Crystal & Symmetry & Case & Method & Remark & Relaxation volume (charge +2, Fermi level at the valence band top) [Å³] & Relaxation volume (charge +2, Fermi level at the conduction band bottom) [Å³] & Slope of the formation energy with tensile biaxial strain in the (001) plane (charge +2, Fermi level at the valence band top) [meV/%] & Slope of the formation energy with tensile strain under uniaxial stress along [100] (charge +2, Fermi level at the valence band top, minimum over orientations) [meV/%] & Slope of the formation energy with tensile strain under uniaxial stress along [100] (charge +2, Fermi level at the valence band top, maximum over orientations) [meV/%] \\
\hline
4H-SiC & P63mc & O on C's site next to a vacancy of C, in its lowest form at each charge & HSE06 & not checked against measurements & -1.7 & -1.0 & 244 & 52 & 119 \\